{"compound": "3C-SiC", "system": "Zn-for-Si substitution (Zn_Si), charge -2", "method": "DFT-PBEsol", "zinc–carbon distance for the 4 closest carbon neighbors [Å]": 2.02, "radial force constant kr between Zn and each of its 4 nearest C neighbours [eV/Å²]": 6.4}
{"compound": "cubic diamond (C)", "system": "substitutional Zn (Zn_C), charge -2", "method": "DFT-HSE06", "remark": "from a small supercell, whose images affect the defect strongly", "zinc–carbon distance for the 4 closest carbon neighbors [Å]": 1.78, "radial force constant kr between Zn and each of its 4 nearest C neighbours [eV/Å²]": 23.9}